Calculated properties

crystal & symmetry & system & observed & functional & remark & result \\
\hline
Cu₂ZnSiS₃Se & #8 & - & - & DFT-PBEsol & - & hole effective mass mh* harmonically averaged over directions 0.451 m₀; Hill-averaged shear modulus GH 35.38 GPa; E_VRH 93.45 GPa; Poisson's ratio (Voigt–Reuss–Hill average) 0.321; longitudinal sound velocity vl (polycrystalline) 5.462 km/s \\
MgO & - & Sn_{Mg}, on 1 of 16 sublattice sites & undoped MgO (rock-salt, Fm-3m): band gap 7.8 eV (approximate) & B1WC & - & calculated largest spacing between adjacent energy levels near the Fermi level 3.410 eV; calculated gap between the highest occupied and lowest unoccupied levels 3.410 eV \\
Al2SSe2 & I41md & neutral Al vacancy, 30-atom cell, from the pure elements & - & DFT (r2SCAN) & - & energy of formation 4.04 eV \\
InSiTe3 & P-31m & Au substituting for Te, 1 in 18 & - & r2SCAN+rVV10 & - & a 7.035 Å; lattice constant c 7.140 Å; d_avg (doped site to nearest atom) 2.377 Å; relative change in volume per atom -1.935 % \\
C15 ErPt₂ & - & - & - & hybrid DFT (HSE06) & not the ground state & average DOS within approximately ±0.4 eV of the Fermi level 0.482 states/eV per atom; spin polarization near the Fermi level -0.84 %; largest local magnetic moment (spin contribution) 3.026 μB \\
Sc₂Pd₂Ga & #71 & neutral Gaᵢ, periodic cell with 30 atoms & - & DFT-PBEsol & - & average DOS within approximately ±0.4 eV of the Fermi level 0.660 states/eV per atom \\
Y₃Pt₂Ni & #123 & - & - & DFT-PBEsol & - & average DOS within approximately ±0.4 eV of the Fermi level 0.592 states/eV per atom; Hill-averaged shear modulus GH 41.46 GPa; E_VRH 110.7 GPa; elastic tensor component C11 168.7 GPa; elastic tensor component C12 83.42 GPa; elastic tensor component C13 82.15 GPa \\
KIn2ClBr2 & I4/mmm & (110) surface, 12.9 Å film & - & DFT (r2SCAN) & - & calculated direct gap Eg,dir 2.857 eV \\
YSc₂Cu & - & (110) slab, approximately 8 Å thick, indexed in the unit cell of the ordered structure & - & HISS & - & calculated band gap 0.00 eV \\
AgNi2AsO6 & R3 & Pb substituting for Ag, 1 in 4 & - & DFT (r2SCAN) & - & a 5.049 Å; average of the 6 shortest interatomic distances from the doping site 2.218 Å; relative change in volume per atom 1.508 % \\
Sc3Ru2Co & - & (110) film, about 9 Å thick ({110} on the underlying cubic axes), with Rh for the outermost Co & - & DFT-PBEsol & - & nearest-neighbor distance averaged over all atoms 2.658 Å; thickness between the outermost atoms 6.680 Å; distance from a substituent to the closest unsubstituted atom of the slab 2.632 Å \\
Ag6InGa8 & R-3 & neutral Ag-on-Ga antisite (9-fold site), 30-atom cell & - & DFT (r2SCAN) & - & average outward movement of the atoms coordinating the defect site 0.011 Å; greatest distance moved by any host atom 0.244 Å \\